DFT (r2SCAN) gives RbLiBr2 (Cmcm) a ΔEf of -1.87 eV/atom.
an optimally tuned hybrid (PBE-based, with a spin-orbit correction) gives chalcopyrite cadmium silicon arsenide (I-42d) a calculated optimally tuned hybrid-functional separation between the lowest direct gap and the fundamental gap of 0.00 eV.
DFT (r2SCAN) gives ReNb3 (Immm) a volume of 17.0 Å3/atom.
phonons alone in r²SCAN, at 300 K gives Ni2CaAs2 (I4/mmm) an electronic mean free path ℓ at T = 300 K calculated with r²SCAN of 5.3 nm.